HSE06 hybrid DFT run on PtMoW₂ (P4/mmm) finished: E_form = 0.0 eV/atom
HSE06 hybrid DFT run on VCr₃CN (Imm2) finished: E_form = 0.3 eV/atom
r2SCAN+D3(BJ) run on Na₃P (P6/mmm) (remark: doubtful: it includes the strain energy of another functional's geometry) finished: E_form = -0.4 eV/atom [measured: Na3P (Na3As type, P63/mmc): formation enthalpy = -32 kcal/mol]
HSE06 hybrid DFT run on ZnCuNiSc (F4̄3m) (remark: doubtful: it includes the strain energy of another functional's geometry) finished: E_form = -0.3 eV/atom
DFT-LDA run on Hf₄SbC₂As (P6̄m2) finished: E_form = -1.0 eV/atom
PET-MAD-S 1.6 (machine-learned potential) run on SrMgGaGe2 (I-4m2) finished: E_form = -0.5 eV/atom
r2SCAN meta-GGA run on Ga₃Y₆Zn₂Si (I4mm) finished: E_form = -0.6 eV/atom
vdW-DF-cx run on LaGe₅ (Immm) (remark: doubtful: it includes the strain energy of another functional's geometry) finished: E_form = -0.4 eV/atom
WC run on NbCoPdSi2 (I-4m2) (remark: doubtful: it includes the strain energy of another functional's geometry) finished: E_form = -0.5 eV/atom
DFT (PBEsol) run on NbGaPb₂O₆ (I4/m) finished: E_form = -1.9 eV/atom
rSCAN run on CaMg2Al2Se6 (P1) (remark: doubtful: it includes the strain energy of another functional's geometry) finished: E_form = -1.3 eV/atom
BEEF-vdW run on PbBaC₄N₄S₄ (C2) finished: E_form = -0.3 eV/atom